crystal, space group, system, method, remark, result
LiNOSi(100), "Pca21, #29", 10.4 Å slab, HSE06@PBE, -, E_vac − E_VBM 7.02 eV
BiIn2(11-20), "P63/mmc, #194", 8.1 Å slab, DFT (PBEsol), -, average nearest-neighbor distance 3.134 angstrom; slab thickness between the outermost nuclei 5.388 angstrom; shortest interatomic contact 2.983 angstrom
TiTa2Si6, C222, "(001) surface, 19.8 Å film", WC, -, mean density of states in a window of roughly ±0.2 eV centred on EF 0.501 states/eV per atom
ordered Sn0.5Ge0.5S0.5Te0.5(11-20), "R3m, #160", 6.2 Å slab, DFT-LDA, doubtful: it includes the strain energy of another functional's geometry, surface energy 0.50 J m-2